compound  symmetry  theory  result
Na2TlSbCl6  R3  r2SCAN+rVV10  rate of change of the band gap with pressure 67.8 meV/GPa; calculated slope of Eg versus the natural logarithm of volume -1.37 eV; calculated V(∂Eg^dir/∂V) -1.56 eV; bulk modulus under hydrostatic loading 20.1 GPa
CaMn6SiO12  I41/acd  r2SCAN+U  rate of change of the band gap with pressure 3.9 meV/GPa; calculated slope of Eg versus the natural logarithm of volume -0.70 eV; logarithmic volume derivative of the magnetic moment 0.22; bulk modulus under hydrostatic loading 181 GPa